Q: What does DFT (LDA) give for Ga2Hf4S (C2/m) (remark: doubtful: it includes the strain energy of another functional's geometry)?
A: The formation energy is -0.86 eV per atom.

Task: estimate the DFT-PBEsol result for CsK2AsO4 (I-42m) (+0.5% uniaxial strain along [110]) (remark: doubtful).
Answer: hole mass (harmonic mean over directions) 3.353 m_e

Q: What does DFT-r2SCAN give for HfNZr2 (Cmc21) (-4.5% isotropic strain within the (010) plane)?
A: The longest distance from N to its first shell of neighbours is 2.357 Å and the strain normal to the (010) plane is 3.458 %.

Q: What does DFT (LDA) give for MgO3Pt (P6322)?
A: The hole mass (harmonic mean over directions) is 2.518 m_e.

Task: estimate the DFT-r2SCAN result for Nb7Ru (I4/mmm).
Answer: formation energy -0.15 eV per atom

Q: What does PBEsol+DMFT give for LaMnAl6 (P4/mmm)?
A: The largest lasting moment of a d shell in the paramagnet is 2.262 μB and the largest instantaneous moment of a d shell is 2.661 μB.

Q: What does DFT-HSE06 give for BaGa4O7 (Pmn21) (-0.5% isotropic strain within the (001) plane)?
A: The longest distance from O to its first shell of neighbours is 1.891 Å.

Task: estimate the PET-OMat-S (machine-learned potential) result for Ag2CuIn9 (C2/m) (remark: doubtful: it relaxed to a cell whose proportions differ from the given one's by over 8%).
Answer: volume 24.3 Å³ per atom

Task: estimate the HISS result for Ge2K2Se5 (P21/c).
Answer: calculated band gap 3.35 eV

Q: What does DFT-PBEsol give for Lu2Mg2O5 (P63/mmc)?
A: The formation energy is -3.09 eV per atom.

Q: What does DFT-PBEsol give for wurtzite CdTe?
A: The elastic constant C13 is 28.24 GPa, the elastic constant C33 is 71.27 GPa, the elastic constant C44 is 11.80 GPa, the Poisson's ratio (Hill average) is 0.351, the longitudinal speed of sound in a polycrystal is 3.217 km/s and the transverse speed of sound in a polycrystal is 1.540 km/s.
As measured, CdTe (zincblende, F-43m) has a Poisson's ratio of 0.41, a longitudinal speed of sound of 3.4 km/s (300 K) and a transverse speed of sound of 1.7 km/s (300 K).

Task: estimate the DFT-r2SCAN result for Sc3Ga2Al3As8 (Cmm2).
Answer: formation energy -0.71 eV per atom

Q: What does DFT-r2SCAN give for Re3Pd5 (Cmmm)?
A: The volume is 14.7 Å³ per atom.

Q: What does DFT-r2SCAN give for HfP6Sc8 (R-3) (under 1.5 GPa pressure)?
A: The density of states within about 0.4 eV of the Fermi level is 0.446 states/eV per atom, the shear modulus (Hill average) is 49.33 GPa, the Young's modulus (Hill average) is 122.9 GPa, the elastic constant C11 is 157.5 GPa, the elastic constant C12 is 59.65 GPa and the elastic constant C13 is 53.35 GPa.

Q: What does DFT-r2SCAN give for AlCr2Mn3 (P4/mmm) (under 2.5 GPa pressure)?
A: The density of states within about 0.2 eV of the Fermi level is 0.506 states/eV per atom.

Task: estimate the N12 result for BrF2I3Rb2 (I4mm).
Answer: mean electron effective mass 0.42 electron masses